DFT results

Calculations on a v_Ti× center (site 3 of 4) in Ti6InBi in Amm2, orthorhombic (32-atom simulation cell, with respect to the elemental phases) with r²SCAN yield a defect formation energy of 1.3 eV.
Calculations on SrZnO2 in Pna21, orthorhombic with HSE06 yield a CBM effective mass of 0.37 m₀.
Calculations on a Ge_Si center in a sheet of ScSiSe3 (1 of 8 replaced) with HSE06 yield an ionisation energy of 6.8 eV.
Calculations on La6Pd12PtZn4 in Amm2 (middle pair) with HSE06 (remark: doubtful: it includes the strain energy of another functional's geometry) yield a defect pairing energy (negative when pairing is favourable) of 0.541 eV.